DFT results

When Co₄HfZrSi₄ (C2/m) ((100) biaxial strain, ε = +1.5%) is calculated with DFT (r2SCAN), the calculated band gap is 0.0 eV.